We ran r2SCAN+SOC on the hexagonal V2W (10-10) surface (P63/mmc, No. 194) (film 4.2 angstroms in thickness) and found that its electronic DOS in a window of about ±0.2 eV centered on the Fermi energy is 1.624 states/eV per atom. We ran PBEsol on Mo_Ta in B-tantalum(V) oxide (x_Mo = 12.5%) and found that its calculated maximum bandgap in the neighbourhood of the Fermi energy is 2.124 eV and its calculated highest occupied to lowest unoccupied eigenvalue gap is 0.293 eV. When undoped Ta2O5 (phase not stated) is measured, the band gap is 3.9 eV.